Crystal  Space group  Functional  Result
YbNaP2S6  P-1  r²SCAN  shear modulus 14.4 GPa; Young's modulus 36.6 GPa; Poisson's ratio 0.27; ρ 3.31 g cm⁻³; inverse volume compressibility 25.8 GPa; A^U 0.54
Rb2TlRuCl6  I4/m  r2SCAN+rVV10  in-plane (ab) hole effective mass 8.8 m₀; hole effective mass along the c axis 3.9 m₀
ZrK2F6  C2/c  r²SCAN  average electron effective mass 8.80 m₀
Cu3PtPd12  P4/mmm  r²SCAN  average volume per atom 14 Å3/atom
ordered SrGa1.5Al0.5  P-6m2  r²SCAN  unscreened Drude plasma frequency ħω_p 3.68 eV; lowest bare plasma energy over all polarisations 2.55 eV; ħω of the lowest plasmon 11.68 eV; plasmonic quality factor −ε1/ε2 at 633 nm 0.20; solar-weighted absorptance of an optically thick sample 52 %; visible light transmittance of a 10 nm film 45 %
RhRu2Y4  R-3m  r²SCAN  density of states at the Fermi energy 0.62 per eV per atom
Zn5AgCu4  P4/mmm  r²SCAN  average volume per atom 13 Å3/atom
Zn2GeAs3  Cc  r²SCAN  shear modulus 23.4 GPa; Young's modulus 62.8 GPa; Poisson's ratio 0.34; ρ 5.31 g cm⁻³; inverse volume compressibility 67.4 GPa; A^U 1.2